First-principles data

Task: estimate the LDA (VWN) result for beta-V2O5 (space group P21/m) (+2% biaxial strain in the (001) plane) (remark: doubtful).
Answer: electron effective mass 1.10 m_e

Task: estimate the GLLB-SC result for BaSr3SeTe3 (space group Amm2) (+2% (010) biaxial strain) (remark: doubtful).
Answer: electron effective mass 0.40 m_e

Q: What does r2SCAN+D3(BJ) give for As4Se5 (space group P2_1/m)?
A: The electron effective mass is 0.52 m_e.

Task: estimate the rev-vdW-DF2 result for AlGaPbBr6 (space group R3) (-0.5% uniaxial strain parallel to [11-20]).
Answer: electron effective mass 0.45 m_e

Q: What does r2SCAN meta-GGA give for Lu2TaN3O (space group Immm)?
A: The electron effective mass is 0.24 m_e.

Task: estimate the HSE06 hybrid DFT result for Cs2Li2HfS4 (space group C222).
Answer: electron effective mass 0.84 m_e

Q: What does revTPSS give for C8H18N2Te4 (space group C2/m) (pressurized to 0.5 GPa)?
A: The electron effective mass is 1.45 m_e.

Q: What does rev-vdW-DF2 give for BP (boron monophosphide) (space group P6_3/mmc) (-0.75% (0001) biaxial strain)?
A: The electron effective mass is 0.48 m_e.
Experiment gives unstrained BP (zincblende, F-43m) an electron mass of 0.67 m_e (300 K).

Q: What does GGA-PBEsol give for Bi3NbO7 (space group C222_1) (biaxially strained by +2.4% in the (010) plane, cell otherwise fixed)?
A: The electron effective mass is 0.57 m_e.

Task: estimate the r2SCAN meta-GGA result for CdIn4P4S (space group R3m) (+1% biaxial strain in the (0001) plane).
Answer: electron effective mass 0.08 m_e

Task: estimate the GGA-PBEsol result for PbMoO4 (space group I41/amd) (on the lattice of BaMoO4).
Answer: electron effective mass 0.91 m_e

Q: What does r2SCAN+D3(BJ) give for C9H3Cl2NO2S (space group C2/c) (pressurized to 4.5 GPa)?
A: The electron effective mass is 3.20 m_e.

Task: estimate the optPBE-vdW result for C14H12Ag2F6N4O4 (space group P-1) (remark: doubtful).
Answer: electron effective mass 4.46 m_e

Q: What does GGA-PBEsol give for NaAlTiSe4 (space group I-4)?
A: The electron effective mass is 0.90 m_e.

Task: estimate the TPSS result for BaPbHgO2I2 (space group Cm).
Answer: electron effective mass 0.77 m_e

Task: estimate the r2SCAN+D3(BJ) result for ordered GaSe0.75S0.25 (space group Cm) ([010]–[100] shear strain: +0.75%) (remark: doubtful).
Answer: electron effective mass 0.39 m_e

Q: What does AM05 give for RbPbIBr2 (space group Cmc2_1)?
A: The electron effective mass is 0.47 m_e.

Task: estimate the r2SCAN meta-GGA result for NaBrF (space group I4/mmm).
Answer: electron effective mass 0.83 m_e

Q: What does r2SCAN+D3(BJ) give for Li4H16Sb3PC4O12 (space group P1)?
A: The electron effective mass is 0.64 m_e.

Task: estimate the HSE06 hybrid DFT result for Mg2ZrPbO6 (space group R3) (+3% biaxial strain in the (0001) plane).
Answer: electron effective mass 0.53 m_e

Q: What does GGA-PBEsol give for Ag3PSe4 (space group Pmn21) (+1.5% biaxial strain in the (001) plane) (remark: doubtful: the gap is so narrow that the bands may be inverted)?
A: The electron effective mass is 0.13 m_e.

Q: What does rev-vdW-DF2 give for SiSSe (space group P2_1/c) (-1% uniaxial strain parallel to [001]) (remark: doubtful)?
A: The electron effective mass is 0.73 m_e.

Task: estimate the PBEsol+D3(BJ) result for CsNa2SbSe4 (space group I-42m).
Answer: electron effective mass 0.38 m_e

Task: estimate the TASK result for CuGaSi2O6 (space group R3) (biaxially strained by +2% in the (0001) plane, cell otherwise fixed).
Answer: electron effective mass 0.40 m_e

Q: What does DFT-LDA give for ZnTe (zinc telluride) (space group R3m)?
A: The electron effective mass is 0.09 m_e.
Experimentally, ZnTe (F-43m) has an electron mass of 0.124 m_e (conduction band edge).

Q: What does r2SCAN meta-GGA give for CuCaAlSe3 (space group Cm)?
A: The electron effective mass is 0.23 m_e.

Q: What does GGA-PBEsol give for Ag6BiPS6 (space group R3)?
A: The electron effective mass is 0.41 m_e.

Task: estimate the GGA-PBEsol result for YLu2TaO7 (space group Cmcm) (biaxially strained by +2.25% in the (001) plane, cell otherwise fixed).
Answer: electron effective mass 1.08 m_e

Q: What does mTASK give for Ga3AlSe2S2 (space group P3m1)?
A: The electron effective mass is 0.57 m_e.

Q: What does r2SCAN+D3(BJ) give for NaCoCl3 (space group Cmc2_1)?
A: The electron effective mass is 3.62 m_e.

Task: estimate the HSE06 hybrid DFT result for NaHSe (sodium hydroselenide) (space group P2_1/m) ([001]–[010] shear strain: +1.5%).
Answer: electron effective mass 0.28 m_e

Q: What does BLYP give for AgCuS (copper silver sulfide) (space group Cmcm)?
A: The electron effective mass is 0.43 m_e.